At the harmonic transition-state theory on r2SCAN+rVV10//rev-vdW-DF2 level, (CH$_{3}$)$_{3}$CNH$_{2}$* dissociation to CH$_{3}$C(CH$_{2}$)(CH$_{3}$)NH$_{2}$* + H* on CH$_{2}$CHCH$_{2}$/Mo(110) with 2.7 CH$_{2}$CHCH$_{2}$ species/nm² (surface cell area 1.12 nm²) (remark: the same calculation in rev-vdW-DF2 missed its lab check on clean surfaces' barriers; may be too fast, as any rise to the separated fragments isn't counted) shows a log10(k$_{1}$/s⁻¹), forward step, T = 200 °C of 7.0, a log10(k$_{1}$/s⁻¹), forward step, T = 300 °C of 7.9 and a log10(k$_{1}$/s⁻¹), forward step, T = 400 °C of 8.6. According to harmonic transition-state theory on rev-vdW-DF2, the reaction Rh(cod)(Cp)* → Rh(cod)* + (Cp)* on Rh(211) precovered with 7.9 NH per nm² (1.78 nm² cell, cod: 1,5-cyclooctadiene) (remark: this method missed its lab check on clean surfaces' barriers; may be too fast, as any rise to the separated fragments isn't counted) has a log10(k$_{1}$/s⁻¹), forward step, T = 200 °C of -9.9, a log10(k$_{1}$/s⁻¹), forward step, T = 300 °C of -6.1, a log10(k$_{1}$/s⁻¹), forward step, T = 400 °C of -3.4 and a log10 of the reactive sticking probability at 300 °C, assuming no blocking by the layer of -15.6. At the harmonic transition-state theory on optB88-vdW//rev-vdW-DF2 level, the reaction Ir(MeCp)(chd)* → Ir(MeCp)* + chd* on Ir(111) precovered with 3.7 NH per nm² (1.61 nm² cell, chd: 1,3-cyclohexadiene) (remark: the same calculation in rev-vdW-DF2 missed its lab check on clean surfaces' barriers; the layer has a lower arrangement that the search missed; the search may have missed a lower arrangement of the layer; the path may rise further; only an estimate, as no saddle converged; may be too fast, as any rise to the separated fragments isn't counted) shows a log10(k$_{1}$/s⁻¹), forward step, T = 200 °C of 2.5, a log10(k$_{1}$/s⁻¹), forward step, T = 300 °C of 4.3, a log10(k$_{1}$/s⁻¹), forward step, T = 400 °C of 5.6 and a log10 of the reactive sticking probability at 300 °C, assuming no blocking by the layer of -4.0. At the harmonic transition-state theory on optB88-vdW//rev-vdW-DF2 level, the reaction Zr(CH3)2Cp2* → Zr(CH3)2(Cp)* + (Cp)* on Si-terminated ZrSi2(021) (axes c < a < b) (remark: the same calculation in rev-vdW-DF2 missed its lab check on barriers; the path may rise further; only an estimate, as no saddle converged) shows a log10(k$_{1}$/s⁻¹), forward step, T = 200 °C of -10.1, a log10(k$_{1}$/s⁻¹), forward step, T = 300 °C of -6.1, a log10(k$_{1}$/s⁻¹), forward step, T = 400 °C of -3.4, a log10(k$_{rev}$/s⁻¹) at 300 °C, per site at unit coverages of -9.2 and a log10 of the fraction of gas-phase collisions with the surface that lead to reaction at 300 °C of -14.1. According to harmonic transition-state theory on RPBE//rev-vdW-DF2, the reaction Co(CH2CHCH2)(CO)3* → Co(CH2CHCH)(CO)3* + H* on Co/Si-terminated CoSi(100) precovered with 14.1 Si per nm² (1.56 nm² cell) (remark: the surface itself rearranges; the reactant is unbound in this method, so this means little) has a log10(k$_{1}$/s⁻¹), forward step, T = 200 °C of 7.2, a log10(k$_{1}$/s⁻¹), forward step, T = 300 °C of 8.3 and a log10(k$_{1}$/s⁻¹), forward step, T = 400 °C of 9.1. At the harmonic transition-state theory on optB88-vdW//rev-vdW-DF2 level, the reaction CoCp(CO)2* → Co(cyclo[CCHCHCHCH])(CO)2* + H* on Si-terminated CoSi2(111) precovered with 5.4 CH3 per nm² (1.49 nm² cell) (remark: the same calculation in rev-vdW-DF2 missed its lab check on clean surfaces' barriers; the surface itself rearranges; may be too fast, as any rise to the separated fragments isn't counted) shows a log10(k$_{1}$/s⁻¹), forward step, T = 200 °C of 6.5, a log10(k$_{1}$/s⁻¹), forward step, T = 300 °C of 8.0, a log10(k$_{1}$/s⁻¹), forward step, T = 400 °C of 9.1 and a log10 of the reactive sticking probability at 300 °C, assuming no blocking by the layer of -0.4. At the harmonic transition-state theory on optB88-vdW//rev-vdW-DF2 level, the reaction ZrHF3* + H* → ZrF3* + H2* on Al-terminated D023-ZrAl3(110) (remark: the same calculation in rev-vdW-DF2 missed its lab check on barriers; the saddle is mainly another motion than the bond's breaking) shows a log10(k$_{f}$/s⁻¹) at 200 °C, per site at unit coverages of -0.3, a log10(k$_{f}$/s⁻¹) at 300 °C, per site at unit coverages of 2.4, a log10(k$_{f}$/s⁻¹) at 400 °C, per site at unit coverages of 4.3 and a log10(k$_{rev}$/s⁻¹) at 300 °C, per site at unit coverages of 7.6. At the harmonic transition-state theory on rev-vdW-DF2 level, the reaction AlH2(Me-amd)* → AlH(Me-amd)* + H* on Al/Cu-terminated η2-CuAl(001) (axes b < c < a) (Me-amd: N,N'-dimethylacetamidinate) (remark: this method missed its lab check on barriers; the barrier may be too low, as DFT didn't follow the whole path) shows a log10(k$_{1}$/s⁻¹), forward step, T = 200 °C of 7.5, a log10(k$_{1}$/s⁻¹), forward step, T = 300 °C of 8.5, a log10(k$_{1}$/s⁻¹), forward step, T = 400 °C of 9.2, a log10(k$_{rev}$/s⁻¹) at 300 °C, per site at unit coverages of 6.3 and a log10 of the fraction of gas-phase collisions with the surface that lead to reaction at 300 °C of 0.0. According to harmonic transition-state theory on optB88-vdW//rev-vdW-DF2, Al(acac)Cl2(a) → AlCl2(a) + acac(a) on Al-terminated NiAl(100) (acac: acetylacetonate) (remark: the same calculation in rev-vdW-DF2 missed its lab check on barriers; an adsorbate has partly split; DFT didn't follow the whole path) has a log10(k$_{1}$/s⁻¹), forward step, T = 200 °C of 4.2, a log10(k$_{1}$/s⁻¹), forward step, T = 300 °C of 5.8 and a log10(k$_{1}$/s⁻¹), forward step, T = 400 °C of 7.0. According to harmonic transition-state theory on rev-vdW-DF2, the reaction Hf(NH)I3* + H* → Hf(NH)I2* + HI* on Hf/N-terminated HfN(100) (remark: this method missed its lab check on barriers; freeing the products takes more than this barrier; a reactant or product has no intact minimum) has a log10(k$_{f}$/s⁻¹) at 200 °C, per site at unit coverages of -17.6, a log10(k$_{f}$/s⁻¹) at 300 °C, per site at unit coverages of -12.2 and a log10(k$_{f}$/s⁻¹) at 400 °C, per site at unit coverages of -8.4. At the harmonic transition-state theory on r2SCAN+rVV10//rev-vdW-DF2 level, Si$_{2}$H$_{6}$_ads → 2 SiH$_{3}$_ads on Ru(0001) (initial acac coverage 2.5 nm⁻²) (1.59 nm² cell, acac: acetylacetonate) (remark: the same calculation in rev-vdW-DF2 missed its lab check on clean surfaces' barriers; an adsorbate has partly split; an adsorbed state may be short-lived; it may split as it lands) shows a log10(k$_{1}$/s⁻¹), forward step, T = 200 °C of 3.5, a log10(k$_{1}$/s⁻¹), forward step, T = 300 °C of 5.2 and a log10(k$_{1}$/s⁻¹), forward step, T = 400 °C of 6.3. At the harmonic transition-state theory on r2SCAN+rVV10//rev-vdW-DF2 level, IrCl(CO)$_{3}$* → IrCl(CO)$_{2}$* + CO* on the (110) face of IrAl, Al/Ir-terminated, with 3.9 C$_{2}$H$_{5}$ nm⁻² preadsorbed (surface cell area 1.02 nm²) (remark: the same calculation in rev-vdW-DF2 missed its lab check on clean surfaces' barriers; may be too fast, as any rise to the separated fragments isn't counted) shows a log10(k$_{1}$/s⁻¹), forward step, T = 200 °C of 8.5, a log10(k$_{1}$/s⁻¹), forward step, T = 300 °C of 9.2 and a log10(k$_{1}$/s⁻¹), forward step, T = 400 °C of 9.8. According to harmonic transition-state theory on r2SCAN+rVV10//rev-vdW-DF2, SiHCl$_{3}$(ads) → SiCl$_{3}$(ads) + H(ads) on iPr-dad-precovered (0.6 nm⁻²) Ni/Si-terminated NiSi(111) (1.54 nm² cell, iPr-dad: 1,4-diisopropyl-1,4-diazabutadiene) (remark: the same calculation in rev-vdW-DF2 missed its lab check on clean surfaces' barriers; may be too fast, as any rise to the separated fragments isn't counted) has a log10(k$_{1}$/s⁻¹), forward step, T = 200 °C of 9.4, a log10(k$_{1}$/s⁻¹), forward step, T = 300 °C of 9.8, a log10(k$_{1}$/s⁻¹), forward step, T = 400 °C of 10.1 and a log10 of the reactive sticking probability at 300 °C, assuming no blocking by the layer of -1.9. According to harmonic transition-state theory on optB88-vdW//rev-vdW-DF2, the reaction Sc(Me-amd)Cp2* → Sc(cyclo[CCHCHCHCH])(Me-amd)(Cp)* + H* on Sc/Si-terminated ScSi(010) (axes c < a < b) (Me-amd: N,N'-dimethylacetamidinate) (remark: the same calculation in rev-vdW-DF2 missed its lab check on barriers; an adsorbate's ring lies on the surface, and has nearly left its metal) has a log10(k$_{1}$/s⁻¹), forward step, T = 200 °C of 4.9, a log10(k$_{1}$/s⁻¹), forward step, T = 300 °C of 6.4, a log10(k$_{1}$/s⁻¹), forward step, T = 400 °C of 7.5 and a log10(k$_{rev}$/s⁻¹) at 300 °C, per site at unit coverages of 2.4. At the harmonic transition-state theory on RPBE//rev-vdW-DF2 level, splitting of chemisorbed SiFI into adsorbed SiI and a fluorine adatom on Si-terminated Mo$_{5}$Si$_{3}$(110) shows a log10(k$_{1}$/s⁻¹), forward step, T = 200 °C of 3.6, a log10(k$_{1}$/s⁻¹), forward step, T = 300 °C of 5.1, a log10(k$_{1}$/s⁻¹), forward step, T = 400 °C of 6.2 and a log10(k$_{rev}$/s⁻¹) at 300 °C, per site at unit coverages of 7.3. At the harmonic transition-state theory on optB88-vdW//rev-vdW-DF2 level, SiHF$_{3}$* → SiHF$_{2}$* + F* on Si/Ti-terminated Ti$_{5}$Si$_{3}$(0001) (remark: the same calculation in rev-vdW-DF2 missed its lab check on barriers; the program warned about an electronic state; the barrier may be too low, as DFT didn't follow the whole path; it probably has a faster way to split) shows a log10(k$_{1}$/s⁻¹), forward step, T = 200 °C of 10.8, a log10(k$_{1}$/s⁻¹), forward step, T = 300 °C of 11.2, a log10(k$_{1}$/s⁻¹), forward step, T = 400 °C of 11.5, a log10(k$_{rev}$/s⁻¹) at 300 °C, per site at unit coverages of 1.0 and a log10 of the fraction of gas-phase collisions with the surface that lead to reaction at 300 °C of 0.0.